First-principles data

Q: What does LDA give for HfSnS₄ [C2/m] (biaxially strained by +1.5% in the (100) plane)?
A: The N(E) within ~0.2 eV of E_F is 0.112 states/eV per atom.

Q: What does r2SCAN give for TiNb₂NiSi₄ [Pm] (lattice fixed to that of TiW₂NiSi₄)?
A: The N(E) within ~0.2 eV of E_F is 0.442 states/eV per atom.